Relaxed structures from a DFT study of an O vacancy holding one H in amorphous In2O3

They can include metastable forms and reference structures, such as a clean host or a free molecule. Learned potentials proposed many of the starting structures, and made any amorphous part.

A periodic cell (HIn72O107, charge +1), relaxed in r2SCAN:
180
Lattice="13.4333 0 0 0 13.4333 0 0 0 13.4333" pbc="T T T"
In 13.107 8.075 0.036
O 11.983 0.366 0.154
In 9.926 6.729 0.203
In 2.051 10.8 0.175
O 6.822 3.08 0.277
In 9.831 10.128 0.317
In 7.583 1.172 0.379
O 1.085 3.994 0.407
O 5.586 7.391 0.4
O 3.973 4.67 0.735
In 12.567 4.798 0.843
In 12.642 11.84 0.894
O 3.024 12.456 0.906
O 11.191 8.425 1.082
O 0.532 9.651 1.113
O 6.033 13.4 1.35
In 2.752 2.889 1.397
In 7.982 4.429 1.354
O 1.128 1.424 1.467
In 7.289 8.348 1.454
O 3.452 9.645 1.501
O 6.091 10.142 1.452
In 10.583 1.18 1.643
O 12.065 2.879 1.695
O 8.44 6.563 1.782
In 7.519 11.801 1.807
O 0.127 6.54 1.93
O 10.918 5.447 1.982
In 4.905 6.22 2.067
In 1.943 8.28 2.069
O 8.655 9.921 2.07
O 8.66 0.295 2.165
O 11.015 11.525 2.235
O 9.204 3.031 2.395
O 0.404 12.13 2.576
In 2.131 13.248 2.635
O 6.397 4.923 2.668
O 3.6 1.464 2.767
O 3.023 6.637 2.821
In 11.611 7.233 2.783
In 4.716 10.471 3.055
In 0.01 2.169 3.21
O 1.847 3.572 3.201
O 6.335 7.681 3.344
In 5.317 0.393 3.379
O 11.768 0.81 3.366
O 6.444 2.136 3.406
In 1.24 5.567 3.47
In 10.182 10.042 3.51
In 10.745 3.913 3.58
O 6.349 11.875 3.604
O 3.641 12.188 3.808
In 8.37 1.609 3.946
In 8.159 6.729 4.044
O 10.003 7.946 3.983
O 1.395 8.819 4.017
In 12.313 12.368 4.018
O 12.747 3.871 4.319
O 1.281 0.915 4.457
In 6.085 3.954 4.489
In 3.021 2.376 4.623
O 12.549 6.98 4.569
O 11.953 10.434 4.613
O 9.571 5.248 4.793
O 10.035 2.396 4.939
O 4.673 9.44 4.865
O 9.054 10.779 5.026
O 4.167 4.061 5.191
In 13.051 8.89 5.262
O 1.504 5.612 5.443
O 7.851 0.248 5.455
O 4.582 0.971 5.451
O 6.786 5.745 5.5
In 2.754 8.861 5.545
In 7.276 11.713 5.475
In 5.873 7.832 5.622
In 10.825 6.669 5.841
O 7.277 2.92 5.891
In 3.67 12.326 5.948
O 7.985 8.026 6.001
O 12.381 13.095 6.142
In 0.227 4.131 6.305
O 1.982 2.764 6.44
In 10.938 1.494 6.501
O 3.883 7.343 6.543
O 2.441 10.707 6.519
In 0.695 0.789 6.578
In 3.235 5.315 6.553
In 6.427 1.131 6.69
In 8.473 4.344 6.669
O 11.28 8.525 6.73
In 9.335 9.592 6.72
O 5.555 12.074 6.737
O 0.91 8.532 6.814
O 12.282 5.561 6.968
O 12.76 2.369 7.165
O 2.527 0.037 7.268
O 7.798 10.968 7.388
O 9.559 5.962 7.468
In 3.285 1.856 7.822
O 9.938 3.107 7.801
O 1.508 5.247 7.917
In 0.348 6.936 8.02
O 6.027 8.3 7.952
O 10.385 0.238 8.081
O 5.272 2.185 8.146
In 7.793 7.081 8.124
O 10.483 10.887 8.136
In 1.617 10.08 8.328
In 12.062 12.255 8.282
In 6.002 10.671 8.414
O 7.601 0.678 8.502
In 11.062 4.818 8.522
O 7.331 4.927 8.574
O 4.078 5.26 8.566
O 9.129 8.569 8.664
O 0.216 0.269 8.782
In 4.137 7.79 8.756
In 8.895 12.108 8.808
In 11.248 8.854 8.899
O 13.019 10.314 8.938
O 4.076 10.022 9.029
O 1.994 8.117 9.124
In 9.364 1.666 9.34
In 5.581 4.058 9.315
O 2.151 2.628 9.379
O 12.201 6.975 9.357
O 12.874 4.152 9.514
In 13.03 2.127 9.589
In 2.266 4.766 9.758
H 1.845 11.4 9.765
O 5.59 12.367 9.779
In 6.216 0.939 10.046
O 7.726 10.703 10.04
O 7.697 7.022 10.419
O 10.359 4.973 10.507
O 12.138 12.437 10.511
O 11.128 1.749 10.614
In 3.887 11.404 10.639
O 5.027 2.502 10.71
O 8.362 2.9 10.707
In 8.226 5.011 10.716
O 8.994 13.144 10.658
O 3.977 7.174 10.784
In 8.536 8.922 10.818
In 0.865 12.922 10.783
O 10.648 9.294 10.886
In 12.464 5.568 11.028
O 1.161 5.978 11.127
In 12.393 10.467 11.209
O 2.991 13.269 11.181
In 2.864 1.979 11.259
O 6.108 4.996 11.324
In 2.06 8.075 11.265
O 0.704 1.531 11.458
O 3.167 4.126 11.56
In 5.879 7.078 11.649
O 0.12 8.82 11.602
In 7.116 11.874 11.639
O 6.295 9.099 11.726
In 10.7 13.321 11.872
In 10.169 3.207 11.971
O 3.07 9.863 11.996
O 6.472 0.457 12.111
O 5.123 11.531 12.414
O 12.152 3.699 12.479
O 0.513 11.711 12.509
In 5.148 3.597 12.624
O 11.232 11.267 12.828
O 9.037 4.918 12.916
O 11.96 6.401 12.878
In 2.308 5.435 12.964
O 8.767 8.415 13.002
O 9.59 1.488 13.152
O 3.793 1.928 13.197
In 4.898 9.556 13.226
In 13.288 2.041 13.324
O 8.358 11.683 13.301
In 4.55 13.37 13.268
O 1.906 7.425 13.392

A periodic cell (HIn72O107, charge +1), relaxed in HSE06:
180
Lattice="13.4333 0 0 0 13.4333 0 0 0 13.4333" pbc="T T T"
In 13.112 8.062 0.01
O 11.948 0.434 0.103
O 6.838 3.003 0.215
In 9.97 6.744 0.206
In 1.961 10.808 0.202
In 7.592 1.077 0.4
O 1.11 3.968 0.369
O 5.608 7.397 0.366
In 9.855 10.241 0.471
O 4 4.617 0.673
In 12.594 4.797 0.847
In 12.545 11.954 0.867
O 2.946 12.462 0.915
O 11.224 8.363 1.092
O 0.548 9.564 1.129
In 8.004 4.37 1.248
O 1.12 1.418 1.442
In 2.762 2.843 1.357
In 7.295 8.384 1.395
O 6.005 13.388 1.449
O 3.389 9.661 1.539
O 6.034 10.136 1.476
In 10.558 1.26 1.613
O 12.062 2.9 1.705
O 8.421 6.534 1.669
In 4.935 6.163 1.95
In 7.467 11.779 1.91
O 10.939 5.457 1.99
O 0.16 6.463 1.981
In 1.936 8.244 2.072
O 10.938 11.302 2.093
O 8.668 0.311 2.188
O 8.587 9.899 2.172
O 9.204 3.051 2.378
O 0.378 12.088 2.522
O 6.444 4.907 2.587
In 2.097 13.238 2.64
O 3.599 1.441 2.773
O 3.099 6.622 2.755
In 11.64 7.233 2.792
In 4.674 10.504 3.06
O 11.824 0.684 3.201
In 13.43 2.135 3.179
O 1.87 3.533 3.158
O 6.418 7.633 3.263
O 6.422 2.132 3.437
In 1.384 5.529 3.419
In 5.313 0.38 3.46
In 10.761 3.906 3.569
In 10.109 10.025 3.611
O 6.326 11.858 3.691
In 8.206 6.581 3.827
O 3.604 12.193 3.823
In 8.354 1.609 3.945
O 9.928 7.906 3.987
O 1.396 8.75 4.029
In 12.417 12.368 4.066
O 12.743 3.794 4.319
O 1.249 0.878 4.425
In 6.09 3.977 4.417
In 3.027 2.374 4.596
O 12.494 7.055 4.594
O 11.945 10.447 4.566
O 4.597 9.296 4.714
O 10.125 2.252 4.806
O 9.608 5.237 4.778
O 4.172 4.094 5.117
O 8.988 10.776 5.137
In 13.063 8.928 5.266
O 1.557 5.594 5.396
O 6.854 5.776 5.363
In 5.893 7.785 5.378
O 7.678 0.307 5.469
O 4.587 0.94 5.502
In 2.753 8.814 5.555
In 7.234 11.756 5.609
O 7.396 3.037 5.782
In 10.803 6.721 5.835
In 3.608 12.289 5.954
O 12.429 13.077 6.129
In 0.231 4.135 6.244
O 7.736 8.177 6.273
O 1.961 2.733 6.372
In 10.934 1.563 6.504
In 3.284 5.322 6.542
O 4.003 7.342 6.541
O 2.369 10.67 6.472
In 0.693 0.811 6.573
In 6.421 1.419 6.689
In 8.428 4.508 6.675
O 11.231 8.593 6.702
O 5.413 11.671 6.658
O 0.911 8.486 6.806
O 12.287 5.564 6.918
In 9.261 9.642 6.853
O 12.761 2.387 7.128
O 2.524 0.049 7.259
O 9.552 6.059 7.46
O 7.763 11.07 7.596
O 9.925 3.193 7.736
In 3.28 1.872 7.769
O 5.135 2.632 7.838
O 1.536 5.189 7.856
O 10.365 0.278 8.028
In 0.384 6.876 7.982
In 7.736 7.206 8.228
O 10.507 10.912 8.186
In 1.657 10.048 8.341
In 12.067 12.287 8.254
In 5.862 10.574 8.405
O 7.453 0.952 8.482
In 11.07 4.88 8.489
O 5.997 8.414 8.513
O 7.298 5.065 8.577
O 4.064 5.373 8.611
O 9.211 8.569 8.731
O 0.189 0.306 8.756
In 4.087 7.701 8.813
In 11.371 8.862 8.842
O 13.062 10.337 8.878
O 3.833 10.094 9.039
In 8.954 12.056 8.986
O 1.983 8.035 9.128
In 9.361 1.745 9.256
O 2.181 2.614 9.348
In 5.571 4.091 9.317
O 12.248 6.942 9.303
O 12.876 4.154 9.489
In 13.027 2.14 9.585
In 2.247 4.724 9.722
H 1.706 11.416 9.857
O 5.74 12.137 9.915
In 6.483 0.778 10.266
O 8.184 10.739 10.437
O 10.378 5.009 10.471
O 12.114 12.448 10.475
O 8.954 13.419 10.55
O 11.137 1.789 10.571
O 5.149 2.389 10.62
O 7.784 7.081 10.576
O 8.409 2.964 10.681
In 8.238 5.045 10.724
In 3.837 11.395 10.69
In 0.85 12.926 10.756
O 3.995 7.233 10.889
In 8.842 8.877 10.882
O 10.902 9.131 10.865
In 12.475 5.56 11.005
O 1.182 5.924 11.1
O 2.975 13.266 11.097
In 2.928 1.932 11.193
In 12.418 10.506 11.23
O 6.11 5.034 11.295
In 2.055 8.061 11.284
O 0.73 1.532 11.428
O 3.227 4.075 11.49
In 5.927 7.195 11.62
O 0.173 8.873 11.629
In 10.671 13.379 11.808
In 10.185 3.216 11.932
O 6.234 9.258 11.87
In 6.923 11.467 11.851
O 2.985 9.856 12.041
O 6.476 0.262 12.24
In 5.187 3.559 12.544
O 12.152 3.695 12.486
O 4.927 11.518 12.532
O 0.445 11.753 12.544
O 11.143 11.346 12.748
O 9.083 4.929 12.888
In 2.342 5.381 12.9
O 11.999 6.379 12.864
O 9.568 1.507 13.132
O 8.859 8.492 13.054
O 3.814 1.904 13.155
In 13.311 2.052 13.284
In 4.751 9.515 13.313
O 1.898 7.344 13.382
O 8.282 11.69 13.431
In 4.536 13.365 13.382
